## Cs3K9Zn2Se8 [Cm]
PBE results
E_f: -1.06 eV atom⁻¹

## monoclinic La8O8TeSSe2 [#12]
PBEsol results
E_f: -3.13 eV atom⁻¹